DFT results

Formula  Case  Theory  Remark  E_act vs. separately adsorbed reactants [eV]
the reaction TiI4* + Al* → TiI3* + AlI* on Al-terminated Al3Ti(110)  -  r2SCAN+rVV10//rev-vdW-DF2  the same calculation in rev-vdW-DF2 missed its lab check; may include the slab's own magnetism  0.36
elementary step MoCl5* + SiI3* → MoCl4* + SiClI3* on Si-terminated Mo3Si(110)  -  optB88-vdW//rev-vdW-DF2  the same calculation in rev-vdW-DF2 missed its lab check  0.73
reaction Rh(EtCp)(cod)* + O* → Rh(cod)* + cyclo[C(CH2CH3)(O)CHCHCHCH]* on Rh(111)  cod: 1,5-cyclooctadiene  r2SCAN+rVV10//rev-vdW-DF2  the same calculation in rev-vdW-DF2 missed its lab check; the path may rise further; only an estimate, as no saddle converged; the slab's lower magnetic state isn't used  0.70
surface step RuO(OH)* + H* ⟶ RuO* + H2O* on RuAl(100) terminated by Al  -  rev-vdW-DF2  this method missed its lab check; a lower path, on which other bonds change too, may exist; only an estimate, as no saddle converged  1.12